DFT results

Q: What does r2SCAN+SOC give for electron carriers in CuS2Sc (P3m1, no. 156) (remark: The undoped crystal's own electrons and holes change the coefficient by 10 μV/K or more up to 10¹⁸ per cm³ at 900 K, and the second set's often at heavier doping and lower temperature too. Those values hang on the gap, and on giving electrons and holes the same relaxation time. r2SCAN usually makes a gap too narrow. HSE06 gives these bands a gap of 1.89 eV)?
A: The S at carrier concentration 1e+18 cm⁻³ and T = 900 K is -573 uV/K, the S at carrier concentration 1e+19 cm⁻³ and T = 900 K is -555 uV/K, the S at carrier concentration 1e+20 cm⁻³ and T = 900 K is -361 uV/K and the S at carrier concentration 1e+21 cm⁻³ and T = 900 K is -182 uV/K.

Q: What does r2SCAN meta-GGA give for GaO4Ta (C2/m, no. 12) (absolute temperature 600 K)?
A: The lattice thermal conductivity κL of an individual 100 nm crystallite along the a axis is 2.4 W/(m K), the intragrain lattice thermal conductivity along b for a grain size of 100 nm is 4.3 W/(m K) and the lattice thermal conductivity κL of an individual 100 nm crystallite along the c axis is 2.6 W/(m K).

Q: What does r2SCAN meta-GGA give for Gd2S5Sn (Pbam, no. 55)?
A: The phonon free energy at 50 K is 35 meV per atom, the phonon free energy at 100 K is 32 meV per atom, the phonon free energy at 200 K is 14 meV per atom, the phonon free energy at 298 K is -13 meV per atom, the phonon free energy at 600 K is -139 meV per atom and the phonon free energy at 1000 K is -366 meV per atom.

Task: estimate the r2SCAN meta-GGA result for MgZnIn2F6 (Fm-3m).
Answer: high-frequency dielectric constant 3.66, optical refractive index 1.91, birefringence 0.000, R (below Eg) 0.098, clamped-ion polarisability 15.4 Å³ per formula unit and highest LO frequency of the IR-active modes 449 cm-1

Task: estimate the r2SCAN meta-GGA result for AsLi (P21/c, no. 14).
Answer: first-neighbor distance r(As–As) 2.46 Å and nearest-neighbour bond length d(Li–As) 2.64 Å

Q: What does r2SCAN meta-GGA give for Ho(SeO3)F (P21/c)?
A: The average second-order on-site IFC of Ho atoms is 234 N/m, the average second-order on-site IFC of Se atoms is 548 N/m, the average second-order on-site IFC of O atoms is 227 N/m and the average second-order on-site IFC of F atoms is 118 N/m.

Q: What does r2SCAN meta-GGA give for ClHYb (P4/nmm, no. 129)?
A: The E_hull is 0.0 meV per atom, the energy of cohesion is 3.58 eV/atom, the density is 7.17 g/cm³ and the formation enthalpy with spin-orbit coupling is -1.665 eV/atom.
In the lab, it shows a density of 6.875 g/cm³ (PbFCl type (matlockite), single crystal, X-ray density, single-crystal X-ray diffraction).

Task: estimate the r2SCAN meta-GGA result for Cu2O3 (Fdd2, no. 43) (absolute temperature 300 K).
Answer: third-order anharmonic force in classically sampled thermal configurations as a percent of the harmonic force 15, four-phonon share of heat-carrying phonon scattering in per cent 4 and percentage of κ_lat carried by phonon coherences 2